1. rhombohedral aluminum chromium oxide (Al₆CrO₁₂) (No. 148): hybrid DFT (HSE06) computed least direct gap 2.14 eV
2. monoclinic Lu₂O₂(O₂) (No. 12): hybrid DFT (HSE06) computed least direct gap 5.96 eV
3. orthorhombic bismuth indium oxide (BiInO₃) (No. 33): hybrid DFT (HSE06) computed least direct gap 4.37 eV, density 8.71 g/cm³, energy above competing phases 44 meV/atom
4. monoclinic VO₂F (No. 9): hybrid DFT (HSE06) computed least direct gap 3.50 eV